[r²SCAN] Sn2GeSi7 (space group R3m), -1.5% biaxial strain in the (0001) plane: volume = 22.5 Å³ per atom